When Cmcm SrSn(010) on C2/c Bi2Se3O10(11-1) is calculated with r2SCAN+rVV10 (remark: this method failed a lab check: work of separation), the work of separation (WoS) is 1.53 J/m^2.

We ran r2SCAN+rVV10 on NaYS$_2$(0001) covered by Ru(0001) (remark: this method failed a lab check: work of separation) and found that its work of separation (WoS) is 0.463 J/m^2.

We ran r2SCAN+rVV10 on SiS$_2$(010) covered by MnPt(001) (remark: this method failed a lab check: work of separation) and found that its work of separation (WoS) is 1.11 J/m^2.

We ran r2SCAN+rVV10 on Ru(0001) covered by YB$_6$(110), fit 2 and found that its work of separation (WoS) is 3.92 J/m^2, its closest atomic contact across the interface is 2.06 Å and its contact potential difference is 0.452 eV.

We ran r2SCAN+rVV10 on ferroelectric orthorhombic HfO$_2$(110) covered by GaSb(110) and found that its work of separation (WoS) is 0.667 J/m^2, its closest atomic contact across the interface is 1.85 Å and its interface dipole is 1.91 eV.

We ran r2SCAN+rVV10 on SrS(100) covered by BaB$_2$O$_4$(11-20) and found that its work of separation (WoS) is 0.601 J/m^2, its closest atomic contact across the interface is 2.36 Å and its interface dipole is -0.741 eV.

We ran r2SCAN+rVV10 on rhombohedral GeTe(11-20) covered by Ti$_3$Al(10-10) (remark: this method failed a lab check: work of separation) and found that its work of separation (WoS) is 2.57 J/m^2.

We ran r2SCAN+rVV10 on I4mm BaSrTi2O6(110) [perovskite (100)] on Fd-3m Si(110), fit 3 and found that its work of separation (WoS) is 1.34 J/m^2, its closest atomic contact across the interface is 1.65 Å and its interface dipole is -0.984 eV.

When P63/mmc Nd(0001) on P-3m1 TiTe2(0001) is calculated with r2SCAN+rVV10, the work of separation (WoS) is 2.24 J/m^2, the closest atomic contact across the interface is 3.20 Å and the contact potential difference is -1.69 eV.

When SiGe(110) covered by SnF$_4$(001) is calculated with r2SCAN+rVV10, the work of separation (WoS) is 1.47 J/m^2, the closest atomic contact across the interface is 1.62 Å and the interface dipole is 2.39 eV.

We ran r2SCAN+rVV10 on SnO$_2$(110) covered by SrY$_2$O$_4$(001) and found that its work of separation (WoS) is 1.16 J/m^2, its closest atomic contact across the interface is 2.04 Å and its interface dipole is -0.789 eV.

We ran r2SCAN+rVV10 on P-3m1 ZrTe2(0001) on Fm-3m TiN(100) and found that its work of separation (WoS) is 0.802 J/m^2, its closest atomic contact across the interface is 3.00 Å and its contact potential difference is 2.13 eV.

When NbBO$_4$(100) covered by Os(10-10), fit 2 is calculated with r2SCAN+rVV10 (remark: this method failed a lab check: work of separation), the work of separation (WoS) is 1.69 J/m^2.

When BaSnO$_3$(100) covered by YPO$_4$(110) is calculated with r2SCAN+rVV10, the work of separation (WoS) is 0.957 J/m^2, the closest atomic contact across the interface is 2.09 Å and the interface dipole is 1.04 eV.

When P42/mnm TaO2(100) on P63/mmc Li3P(10-10), fit 2 is calculated with r2SCAN+rVV10 (remark: this method failed a lab check: work of separation), the work of separation (WoS) is 1.14 J/m^2.

When Lu$_2$Si$_2$O$_7$(010) covered by Na$_2$S(110) is calculated with r2SCAN+rVV10, the work of separation (WoS) is 1.18 J/m^2, the closest atomic contact across the interface is 2.25 Å and the interface dipole is 0.182 eV.

We ran r2SCAN+rVV10 on Pnma Nb2C(011) on Pm-3m LaMg(100) and found that its work of separation (WoS) is 2.48 J/m^2, its closest atomic contact across the interface is 2.56 Å and its contact potential difference is 1.40 eV.

We ran r2SCAN+rVV10 on P-1 Ca2V2O7(100) on I222 Ag2BaSnS4(001), fit 2 and found that its work of separation (WoS) is 0.777 J/m^2, its closest atomic contact across the interface is 2.55 Å and its interface dipole is -0.631 eV.

We ran r2SCAN+rVV10 on Ta$_5$B$_6$(111) covered by Li(110) and found that its work of separation (WoS) is 2.45 J/m^2, its closest atomic contact across the interface is 2.18 Å and its contact potential difference is -1.14 eV.

When YVO$_4$(100) covered by NiAl(111) is calculated with r2SCAN+rVV10 (remark: this method failed a lab check: work of separation), the work of separation (WoS) is 1.32 J/m^2.

We ran r2SCAN+rVV10 on As$_2$Te$_3$(201) covered by FePt(001) (remark: this method failed a lab check: work of separation) and found that its work of separation (WoS) is 2.53 J/m^2.

When NiFe$_2$O$_4$(010) [spinel (110)] covered by MgAl$_2$O$_4$(110), fit 2 is calculated with r2SCAN+rVV10, the work of separation (WoS) is 4.02 J/m^2, the closest atomic contact across the interface is 1.93 Å and the interface dipole is -0.0671 eV.

We ran r2SCAN+rVV10 on Fm-3m Al(100) on Cmcm LaRh(010) and found that its work of separation (WoS) is 2.59 J/m^2, its closest atomic contact across the interface is 2.51 Å and its contact potential difference is 1.48 eV.

When Sb$_2$Te$_3$(0001) covered by YMg(110) is calculated with r2SCAN+rVV10 (remark: this method failed a lab check: work of separation), the work of separation (WoS) is 1.67 J/m^2.